Computed values

Within r2SCAN+U, RaNiO3 (space group P6_3/mmc) is found to have a bulk elastic modulus of 95 GPa.

RbErCdCl6 (space group P312) was studied in r2SCAN+rVV10, where its bulk elastic modulus equals 10 GPa.

Ba2BiCdO6 (space group Fm-3m) was studied in DFT (r2SCAN), where its bulk elastic modulus equals 112 GPa.

Within r2SCAN+U, Ca2CuTaO6 (space group P2_1/c) is found to have a bulk elastic modulus of 169 GPa.

Within DFT (r2SCAN), TiNiCu2 (space group I4/mmm) is found to have a bulk elastic modulus of 176 GPa.

Within DFT (r2SCAN), NiGaSi (space group F-43m) is found to have a bulk elastic modulus of 150 GPa.

Within DFT (r2SCAN), LiSr4B3P6 (space group Im-3m) is found to have a bulk elastic modulus of 39 GPa.

Within r2SCAN+rVV10, Tl2Hg2ZnS4 (space group C2/c) is found to have a bulk elastic modulus of 37 GPa.

Within DFT (r2SCAN), SrCd2Sb2 (space group Pnma) is found to have a bulk elastic modulus of 39 GPa.

Li2BaNd2Sc2Te6 (space group R-3m) was studied in DFT (r2SCAN), where its bulk elastic modulus equals 48 GPa.

ThBiSb (space group I4/mmm) was studied in r2SCAN+rVV10, where its bulk elastic modulus equals 75 GPa.

LiAlGe2Si5As2 (space group P3m1) was studied in DFT (r2SCAN), where its bulk elastic modulus equals 62 GPa.

Within DFT (r2SCAN), LiMoO3 (space group R3c) is found to have a bulk elastic modulus of 142 GPa.

Ho3Zr2Al4 (space group P6_3/mcm) was studied in DFT-PBEsol, where its bulk elastic modulus equals 77 GPa.

Within r2SCAN+rVV10, AcAs (space group Fm-3m) is found to have a bulk elastic modulus of 66 GPa.

Within DFT (r2SCAN), CsFe3Te3 (space group P-3) is found to have a bulk elastic modulus of 18 GPa.